Computed values

crystal  space group  functional  result
hexagonal La₂PdCuSi₂  P6̄m2  DFT (r2SCAN)  field gradient Vzz (La) -6.37 ×10²¹ V/m²; field gradient's asymmetry (La) 0.00; quadrupole coupling size (La) 31.7 MHz; highest NQR line (La) 6.80 MHz; field gradient Vzz (Pd) 13.5 ×10²¹ V/m²; field gradient's asymmetry (Pd) 0.00
orthorhombic SrYCuSeS₂  Cmcm  r2SCAN shifted to the HSE06 gap  refractive index at 589 nm (along a) 2.60; refractive index at 589 nm (along b) 2.51; refractive index at 589 nm (along c) 2.62
cubic Ca₁₁Ga₇  Fm3̄m  DFT (r2SCAN)  mean Bader basin volume (Ca) 18.1 Å³; mean Bader basin volume (Ga) 45.1 Å³
rhombohedral CdSnF₆  R3̄  DFT (r2SCAN)  electrons per atom (filled shells, F 2p) 5.7; band centre from the valence band top (filled shells, F 2p) -1.38 eV
orthorhombic Ba₂AgZrSe₅  Cmc2₁  r2SCAN+rVV10  resistivity times mean free path along worst axis 413 ×10⁻¹⁶ Ω m²
orthorhombic TaNb₂Si₆  C222  DFT (r2SCAN)  interband ε2 (3 eV) 22; interband ε2 (5 eV) 20
tetragonal Hf₆InSn  P4/mmm  DFT (r2SCAN)  unscreened plasma energy of free electrons 3.38 eV; least unscreened plasma energy over polarisations 3.23 eV; lowest plasmon 16.70 eV; plasmonic quality −ε1/ε2 at 633 nm 0.49; sunlight absorbed by an opaque piece 39 %; daylight through a 10 nm film 27 %
monoclinic TiTaW₃  Cm  DFT (r2SCAN)  absorption of a small sphere in water (400 to 700 nm) 12 μm²/μm³; absorption of a small sphere in water (700 to 1350 nm) 4.6 μm²/μm³
monoclinic SrEuI₄  P2/m  r2SCAN+rVV10  mean Bader charge (Sr) 1.54 e; mean Bader charge (Eu) 1.47 e; mean Bader charge (I) -0.75 e
YMnAl3  Pnma  DFT (r2SCAN)  mean Bader basin volume (Y) 17.5 Å³; mean Bader basin volume (Mn) 24.6 Å³; mean Bader basin volume (Al) 17.2 Å³
cubic Ti₂MoAl  Fm3̄m  DFT (r2SCAN)  plasma frequency 3.55 eV; rms Fermi velocity 3.13 ×10⁵ m/s; resistivity times mean free path 13.0 ×10⁻¹⁶ Ω m²
rhombohedral NaCd₄P₃  R3̄m  DFT (r2SCAN)  mean Bader charge (Na) 0.86 e; mean Bader charge (Cd) 0.59 e; mean Bader charge (P) -1.07 e
rhombohedral BaPtF₆  R3̄m  DFT (r2SCAN)  hole mass (in the ab plane) 8.1 m_e; hole mass (along c) 17 m_e
Cu2MoO4  Fddd  DFT (r2SCAN)  quadrupole coupling size (Mo) 0.612 MHz; highest NQR line (Mo) 0.181 MHz; field gradient Vzz (O) 4.14 ×10²¹ V/m²; field gradient's asymmetry (O) 0.24; quadrupole coupling size (O) 2.57 MHz; highest NQR line (O) 0.761 MHz
monoclinic Mg₅FeCl₁₂  C2/m  r2SCAN+U+rVV10  energy of formation -2.00 eV/atom
MgPt6Cu  Fm-3m  DFT (r2SCAN)  unscreened plasma energy of free electrons 6.28 eV; lowest plasmon 21.46 eV; plasmonic quality −ε1/ε2 at 633 nm 0.87; sunlight absorbed by an opaque piece 25 %; daylight through a 10 nm film 22 %; mean interband ε2 from 800 to 2500 nm 54
FeRh2Ir5  I4/mmm  DFT (r2SCAN)  electrons per atom (filled shells, Fe 3d) 6.5; band centre from the Fermi level (filled shells, Fe 3d) -3.54 eV; electrons per atom (filled shells, Rh 4d) 8.1; band centre from the Fermi level (filled shells, Rh 4d) -3.35 eV; electrons per atom (filled shells, Ir 5d) 7.9; band centre from the Fermi level (filled shells, Ir 5d) -3.63 eV
orthorhombic Sr₃Al₁₁  Immm  DFT (r2SCAN)  resistivity times mean free path along worst axis 23.6 ×10⁻¹⁶ Ω m²
rhombohedral BiInS₂  R3̄m  r2SCAN+rVV10  quadrupole coupling size (In) 3.94 MHz; highest NQR line (In) 0.657 MHz; field gradient Vzz (S) 3.37 ×10²¹ V/m²; field gradient's asymmetry (S) 0.00; quadrupole coupling size (S) 5.66 MHz; highest NQR line (S) 2.83 MHz
tetragonal TaGeSi  P4/nmm  DFT (r2SCAN)  nearest neighbours (Si–Si) 2.44 Å; nearest neighbours (Ta–Si) 2.65 Å; nearest neighbours (Ta–Ge) 2.75 Å
tetragonal LaCdAsO  P4/nmm  DFT (r2SCAN)  electrons per atom (filled shells, La 5d) 1.3; band centre from the valence band top (filled shells, La 5d) -3.91 eV; electrons per atom (filled shells, La 4f) 0.2; band centre from the valence band top (filled shells, La 4f) -3.01 eV; electrons per atom (filled shells, Cd 4d) 10; band centre from the valence band top (filled shells, Cd 4d) -9.09 eV
monoclinic Mg₂Ir₂Sn  C2/c  DFT (r2SCAN)  colour CIELAB (L*) 74; colour CIELAB (a*) 0.00; colour CIELAB (b*) 2; colour CIELAB (C*) 2
CaCu5Al2  Immm  DFT (r2SCAN)  unscreened plasma energy of free electrons 6.35 eV; least unscreened plasma energy over polarisations 5.53 eV; lowest plasmon 12.77 eV; plasmonic quality −ε1/ε2 at 633 nm 2.7; sunlight absorbed by an opaque piece 20 %; daylight through a 10 nm film 43 %
SrCuCrS3  Cmcm  DFT (r2SCAN)  energy of formation -1.29 eV/atom